formula	symmetry	case	functional	result
BeAcGeH	P3m1	Ge(Be)^{0}, 36-atom cell, μi = μi(pure element)	r2SCAN	defect formation enthalpy ΔHf 0.85 eV
Sr2Rh5Sb4	Fmmm	Bi substituting for Sb, 1 in 12	SevenNet-0 (machine-learned potential)	substitutional energy 0.72 eV